First-principles data

1. MoGa2 (No. 180): DFT-r2SCAN density of states within about 0.4 eV of the Fermi level 0.421 states/eV per atom